DFT results

compound, symmetry, case, expt., functional, calculated E_gap [eV]
PbCdSeTe, P3m1, -, -, revTPSS, 0.81
KAlTe2, P42/m, -, -, evGW0@PBEsol, 3.63
IrPt3, P4/nmm, -, -, PBEsol, 0.00
Zn2SiO4, I-42d, at 2.5 GPa, "Zn2SiO4 (willemite, R-3) at ambient pressure: band gap 5.4 eV", r2SCAN, 3.48